First-principles data

LAK on r2SCAN geometries run on amorphous mixed oxide of indium, gallium and zinc in the atomic proportions 5:1:3, O atom (bonded to 3 In and 1 Zn; 3.20 Å from the defect) at an O vacancy (charge 0; the missing O was bonded to 2 In and 2 Zn; nearest metals Zn at 1.5 Å, In at 1.9 Å, In at 2.0 Å, Zn at 2.9 Å and Zn at 3.5 Å) (remark: such values missed their lab check; a learned potential made the glass; the structure isn't a minimum in HSE06) finished: ¹⁷O quadrupolar coupling constant C_Q = -1.97 MHz
LAK on r2SCAN geometries run on Ga-Zn-O in the amorphous phase (Ga:Zn at. ratio 2:1), O atom (bonded to 2 Ga and 1 Zn at 1.83 to 2.14 Å), defect-free, quenched sample 6 (remark: such values missed their lab check; a learned potential made the glass; the sign means little, as η is near 1) finished: ¹⁷O quadrupolar coupling constant C_Q = 3.36 MHz
HSE06 on r2SCAN geometries run on amorphous mixed oxide of indium, gallium and zinc in the atomic proportions 3:1:1, O atom (bonded to 4 In; 3.97 Å from the defect) at interstitial H (charge +1; as a hydroxyl; nearest metals Ga at 2.4 Å, Zn at 2.4 Å, Zn at 2.7 Å, In at 3.0 Å and In at 3.2 Å) (remark: such values missed their lab check; a learned potential made the glass) finished: ¹⁷O quadrupolar coupling constant C_Q = -2.15 MHz
HSE06 on r2SCAN geometries run on amorphous mixed oxide of indium, gallium and zinc in the atomic proportions 1:4:1, O atom (bonded to 2 In and 1 Ga; to 2 In and 2 Ga without the defect; 3.56 Å from the defect) at an O vacancy holding two H (charge +2; as one H on metal and a hydroxyl; the missing O was bonded to 3 Ga; nearest metals Ga at 1.5 Å, Zn at 2.9 Å, Ga at 3.0 Å, Ga at 3.0 Å and Ga at 3.0 Å) (remark: such values missed their lab check; a learned potential made the glass; includes a lasting rearrangement of the glass) finished: ¹⁷O quadrupolar coupling constant C_Q = 5.23 MHz